First-principles data

We ran MACE-MPA-0 (machine-learned potential) on S-site Cl (Cl<sub>S</sub>) in Al<sub>2</sub>SSe<sub>2</sub> (space group I4<sub>1</sub>md) (substitution level 1/6) and found that its substitution energy is 0.0 eV.